Relaxed structures from a DFT study of these cases:
- bulk tetragonal (P4mm) PbZr0.5Ti0.5O3; ordered alloy, stress-free
- bulk fcc Au; stress-free
- a shorted capacitor of tetragonal (P4mm) PbZr0.5Ti0.5O3 (001) between Au(001) electrodes; 17 cation planes thick, ending in PbO, ordered alloy, fcc Au strained to fit the film, abrupt single-domain model

They can include metastable forms, forms that only their symmetry keeps from distorting, and reference structures, such as a clean host or a free molecule. Many lattices were held, and may come from another functional. Learned potentials proposed many of the starting structures, and made any amorphous part.

A periodic stack of film and electrode (20 Au, 50 O, 18 Pb, 8 Ti and 8 Zr atoms), relaxed in r2SCAN+rVV10 with its third lattice vector free:
104
Lattice="5.6398 0 0 0 5.6398 0 0 0 47.4925" pbc="T T T"
O 1.359 1.461 1.498
O 4.281 1.461 1.498
O 1.359 4.178 1.498
O 4.281 4.178 1.498
Zr 2.82 0 1.709
Ti 0 2.82 1.829
O 0 2.82 3.6
O 2.82 0 3.726
Pb 0 0 4.083
Pb 2.82 2.82 4.083
O 1.362 1.458 5.682
O 4.278 1.458 5.682
O 1.362 4.181 5.682
O 4.278 4.181 5.682
Zr 2.82 0 5.948
Ti 0 2.82 6.034
O 0 2.82 7.806
O 2.82 0 7.956
Pb 0 0 8.297
Pb 2.82 2.82 8.297
O 1.362 1.458 9.898
O 4.278 1.458 9.898
O 1.362 4.181 9.898
O 4.278 4.181 9.898
Zr 2.82 0 10.169
Ti 0 2.82 10.251
O 0 2.82 12.022
O 2.82 0 12.176
Pb 0 0 12.514
Pb 2.82 2.82 12.514
O 1.362 1.458 14.114
O 4.278 1.458 14.114
O 1.362 4.181 14.114
O 4.278 4.181 14.114
Zr 2.82 0 14.385
Ti 0 2.82 14.466
O 0 2.82 16.237
O 2.82 0 16.391
Pb 0 0 16.728
Pb 2.82 2.82 16.728
O 1.362 1.458 18.326
O 4.278 1.458 18.326
O 1.362 4.181 18.326
O 4.278 4.181 18.326
Zr 2.82 0 18.597
Ti 0 2.82 18.677
O 0 2.82 20.448
O 2.82 0 20.602
Pb 0 0 20.937
Pb 2.82 2.82 20.937
O 1.362 1.458 22.535
O 4.278 1.458 22.535
O 1.362 4.181 22.535
O 4.278 4.181 22.535
Zr 2.82 0 22.807
Ti 0 2.82 22.886
O 0 2.82 24.657
O 2.82 0 24.81
Pb 0 0 25.144
Pb 2.82 2.82 25.144
O 1.362 1.458 26.742
O 4.278 1.458 26.742
O 1.362 4.181 26.742
O 4.278 4.181 26.742
Zr 2.82 0 27.017
Ti 0 2.82 27.089
O 0 2.82 28.862
O 2.82 0 29.017
Pb 0 0 29.344
Pb 2.82 2.82 29.344
O 1.36 1.46 30.941
O 4.28 1.46 30.941
O 1.36 4.18 30.941
O 4.28 4.18 30.941
Zr 2.82 0 31.247
Ti 0 2.82 31.275
O 0 2.82 33.066
O 2.82 0 33.245
Pb 0 0 33.514
Pb 2.82 2.82 33.514
Au 2.82 0 36.139
Au 0 2.82 36.09
Au 0 0 36.231
Au 2.82 2.82 36.231
Au 1.409 1.411 38.307
Au 4.231 1.411 38.307
Au 1.409 4.229 38.307
Au 4.231 4.229 38.307
Au 0 0 40.438
Au 2.82 0 40.439
Au 0 2.82 40.438
Au 2.82 2.82 40.438
Au 1.411 1.409 42.584
Au 4.229 1.409 42.584
Au 1.411 4.231 42.584
Au 4.229 4.231 42.584
Au 0 0 44.593
Au 2.82 2.82 44.593
Au 0 2.82 44.844
Au 2.82 0 44.865
O 0 2.82 46.911
O 2.82 0 47.018
Pb 0 0 47.416
Pb 2.82 2.82 47.416
